Simulation summary

1. pyrite-type silica (space group Pa-3), gap: own, wavelength: 193, thickness: 500: r2SCAN with independent particles and r2SCAN0's gap, at 193 nm refractive index n at 193 nm (below the direct band gap) 1.93, Δn at 193 nm (for hν < direct Eg) 0.000